Computed values

Task: estimate the DFT-r2SCAN result for Cl5 Cs4 Tl1 (I4, #79).
Answer: static εr 8

Task: estimate the DFT-r2SCAN result for Ba2Ga2TaNbO10 (P-1) (+1.2% biaxial strain in the (001) plane).
Answer: static εr 30

Task: estimate the LDA+U result for Ag1 Al2 Cu1 O4 (P-6m2, #187).
Answer: static εr 10

Task: estimate the DFT-r2SCAN result for ordered Sr0.5Ca0.5O2 (C2, #5).
Answer: static εr 8

Q: What does DFT-r2SCAN give for B2 Ge1 Mg1 N4 (I-42m, #121) (+1.2% uniaxial strain parallel to [100])?
A: The static εr is 12.

Q: What does DFT-PBEsol give for lead antimonate (C2/m, #12)?
A: The static εr is 15.

Q: What does PBEsol+D3(BJ)-ATM give for zinc-blende magnesium telluride (+1% uniaxial strain parallel to [001])?
A: The static εr is 8.
Experimentally, unstrained MgTe (β, wurtzite, P63mc) has a static permittivity of 6.1.

Task: estimate the DFT-PBEsol result for Sr6ZrO8 (Fm-3m) (+3% uniaxial strain along [111]).
Answer: static εr 16

Q: What does r2SCAN+D4 give for Cs1 K1 Li4 Rb2 Te4 (I4mm, #107)?
A: The static εr is 8.

Task: estimate the DFT-r2SCAN result for monoclinic barium carbonate (at 4 GPa).
Answer: static εr 8
As measured, BaCO3 (Pnma) at ambient pressure has a static permittivity of 8.53 (291 K, at 200 kHz).

Q: What does r2SCAN+D3(BJ) give for Au1 Cs1 H3 (I4/mmm, #139)?
A: The static εr is 7.

Task: estimate the DFT-r2SCAN result for Be1 Ge2 Mg1 P4 (I-4, #82) (-1.2% (001) biaxial strain).
Answer: static εr 11

Q: What does DFT-PBEsol give for barium metaniobate (Pbam, #55)?
A: The static εr is 81.
Experiment gives BaNb2O6 (hexagonal) a static permittivity of 42 (ceramic, at microwave frequency).

Q: What does DFT-r2SCAN give for GaAl2BN4 (Pm)?
A: The static εr is 16.

Task: estimate the DFT-PBEsol result for Ba1 Sn2 Sr1 Te4 (P2/m, #10) (remark: doubtful).
Answer: static εr 33

Q: What does DFT-PBEsol give for Li3 O4 Re1 (I-42m, #121) (remark: doubtful)?
A: The static εr is 14.

Task: estimate the DFT-PBEsol result for Al1 Ga1 In1 N3 (Cm, #8) (remark: doubtful).
Answer: static εr 11

Q: What does DFT-r2SCAN give for Ba1 Mg1 Se4 Ti1 (P4/nbm, #125)?
A: The static εr is 8.

Q: What does DFT-PBEsol give for ordered Sc0.2Ga0.8N (I4/m, #87)?
A: The static εr is 246.

Q: What does DFT (LDA) give for MgTiRhAl (F-43m)?
A: The static εr is 41.

Task: estimate the DFT-PBEsol result for In5GaP6 (P-4m2) (remark: doubtful).
Answer: static εr 14

Task: estimate the r2SCAN+D3(BJ)-ATM result for Li2 S3 Si1 (Cmc21, #36).
Answer: static εr 7

Task: estimate the DFT-r2SCAN result for KAgCu2Br4 (I222).
Answer: static εr 7

Q: What does DFT-PBEsol give for Ag1 Al2 Li1 Se4 (I-42m, #121) (+5.4% shear deformation between [110] and [001])?
A: The static εr is 9.